According to r2SCAN+rVV10, Si<sub>2</sub>Bi<sub>2</sub>Se (P2/m) has an average volume per atom of 28.9 Å³/atom.
At the r2SCAN+rVV10 level, NaCdBi (F-43m) shows a shear modulus of 18 GPa and an elastic modulus (E) of 46 GPa.
At the r2SCAN level, Bi<sub>2</sub>RuO<sub>5</sub> (P2<sub>1</sub>/c) shows an average volume per atom of 14.7 Å³/atom.
At the r2SCAN level, Cu<sub>2</sub>PtRuO<sub>5</sub> (P2/m) shows a formation enthalpy of -0.81 eV atom⁻¹.
According to r2SCAN, Li<sub>4</sub>CuTiSi<sub>2</sub>O<sub>9</sub> (P4mm) has a magnetization M of 0.00 Bohr magnetons per atom.
At the r2SCAN level, Sc<sub>3</sub>Ni<sub>20</sub>P<sub>6</sub> (Fm-3m) shows a density of 7.36 g cm⁻³, an energy relative to competing phases of 11 meV/atom, a crystal binding energy relative to isolated atoms of 4.94 eV atom⁻¹ and a total density of states (TDOS) at E<sub>F</sub> of 0.41 per eV per atom.
According to r2SCAN, hexagonal Pd2Ge (P-62m) has a density of 10.50 g cm⁻³, an energy relative to competing phases of -65 meV/atom, a crystal binding energy relative to isolated atoms of 4.55 eV atom⁻¹ and a total density of states (TDOS) at E<sub>F</sub> of 0.21 per eV per atom. As measured, it has a density of 10.69 g/cm³ (Fe2P type, X-ray density).
At the r2SCAN+rVV10 level, YReNSeF2 (R-3m) shows a magnetization M of 0.00 Bohr magnetons per atom.
At the r2SCAN level, TaV<sub>2</sub>Be<sub>16</sub>C<sub>10</sub> (P4/mmm) shows a formation enthalpy of -0.25 eV atom⁻¹.
According to diffusion Monte Carlo on cohesion (with LDA's fixed nodes, against r2SCAN), Rb<sub>6</sub>BaI<sub>8</sub> (Fm-3m) has a DMC correction to E<sub>coh</sub> of 0.09 eV atom⁻¹.
According to HSE06, Be<sub>2</sub>AlF<sub>7</sub> (R-3) has a calculated band gap E<sub>g</sub> of 10.42 eV.
At the r2SCAN level, FePtSi<sub>2</sub> (Pmn2<sub>1</sub>) (remark: not an altermagnet) shows a degree of spin polarisation of a current flowing in the best direction of 0.00 %, a maximum altermagnetic spin splitting of 0.00 eV and an avg. altermagnetic splitting ΔE<sub>avg</sub> of 0.000 eV.
According to r2SCAN, Zr<sub>2</sub>Ta<sub>3</sub>W (R-3m) has an average volume per atom of 19.8 Å³/atom.
At the r2SCAN+rVV10 level, AuSnBO<sub>4</sub> (P1) shows a density of 7.68 g cm⁻³, an energy relative to competing phases of 124 meV/atom, a crystal binding energy relative to isolated atoms of 5.22 eV atom⁻¹ and a total density of states (TDOS) at E<sub>F</sub> of 0.02 per eV per atom.
According to r2SCAN, the (331) surface of Mg3VNiCu (F-43m) has a surface energy per unit area of 1.39 J m-2.
At the r2SCANh level, BaInGaO4 (I-4) shows an average volume per atom of 17.3 Å³/atom.
At the r2SCAN+U level, Ni<sub>2</sub>HfO<sub>5</sub> (R32) shows a density of 5.37 g cm⁻³ and an energy relative to competing phases of 449 meV/atom.
According to r2SCAN+rVV10, GeTaSe4 (Pnnm) has a largest site-resolved magnetic moment of 0.37 Bohr magnetons, a saturation magnetization of 0.00 T, an abs(P(E<sub>F</sub>)) of 0.00 % and a lowest energy among non-FM spin configurations, referenced to FM of -26 meV per magnetic atom.
According to r2SCAN, Cu<sub>2</sub>Be (Fd-3m) has a magnetization M of 0.00 Bohr magnetons per atom.
According to r2SCAN+rVV10, BaAgAs (P6<sub>3</sub>/mmc) has a formation enthalpy of -0.95 eV atom⁻¹.
According to r2SCAN, Ni<sub>2</sub>Pd<sub>3</sub> (P-3m1) has a shear modulus of 69 GPa and an elastic modulus (E) of 183 GPa.
According to r2SCAN+U, CoHf2O5 (Cmc21) has a formation enthalpy of -3.21 eV atom⁻¹.
According to r2SCAN+U+rVV10, NiTeO<sub>3</sub> (Pnma) has a formation enthalpy of -1.19 eV atom⁻¹.
According to r2SCAN+rVV10, Fe3Ni3Sb4 (P2/m) (remark: the magnetic order is undecided) has a largest site-resolved magnetic moment of 2.82 Bohr magnetons, a saturation magnetization of 0.56 T, an abs(P(E<sub>F</sub>)) of 21 % and a lowest energy among non-FM spin configurations, referenced to FM of 0.0 meV per magnetic atom.